Within Boltzmann equation in the hybrid HSE06, CuFeO$_3$ (R-3) (temperature: 300) (remark: without scattering by spins) is found to have a direction-averaged lattice thermal conductivity κ$_{lat}$ at 300 K from the HSE06 phonon BTE of 14.81 W/(m K), a κ$_L$ along the lowest-κ direction at 300 K (HSE06, BTE) of 14.70 W/(m K) and a lattice thermal conductivity anisotropy ratio κ$_{max}$/κ$_{min}$ at 300 K (BTE, HSE06) of 1.02.
Within Boltzmann equation in the hybrid HSE06, O$_3$PtZn (R3c) (temperature: 300) is found to have a direction-averaged lattice thermal conductivity κ$_{lat}$ at 300 K from the HSE06 phonon BTE of 17.93 W/(m K), a HSE06 lattice thermal conductivity along the least conductive direction at 300 K of 17.62 W/(m K), a HSE06 anisotropy ratio (max/min) of the lattice thermal conductivity at 300 K of 1.05, a mean phonon Γ/ω (HSE06, 300 K) of 1.3 % and a coherence (tunnelling) conductivity normalised to total κ$_L$ at 300 K (HSE06 + BTE) of 1.57 %.
Within Boltzmann equation in the hybrid HSE06, AgZn3InS5 (P1) (temperature: 300) is found to have a direction-averaged lattice thermal conductivity κ$_{lat}$ at 300 K from the HSE06 phonon BTE of 4.67 W/(m K), a κ$_L$ along the lowest-κ direction at 300 K (HSE06, BTE) of 4.27 W/(m K), a lattice thermal conductivity anisotropy ratio κ$_{max}$/κ$_{min}$ at 300 K (BTE, HSE06) of 1.23, a mean relative phonon linewidth at 300 K (BTE, HSE06) of 1.85 % and a coherence (tunnelling) conductivity normalised to total κ$_L$ at 300 K (HSE06 + BTE) of 3.33 %.
Within Boltzmann equation in the hybrid HSE06, tetragonal silicon(IV) sulfide (I-42d) (temperature: 300) is found to have a direction-averaged lattice thermal conductivity κ$_{lat}$ at 300 K from the HSE06 phonon BTE of 13.85 W/(m K), a κ$_L$ along the lowest-κ direction at 300 K (HSE06, BTE) of 13.12 W/(m K), a lattice thermal conductivity anisotropy ratio κ$_{max}$/κ$_{min}$ at 300 K (BTE, HSE06) of 1.17 and a mean relative phonon linewidth at 300 K (BTE, HSE06) of 0.57 %.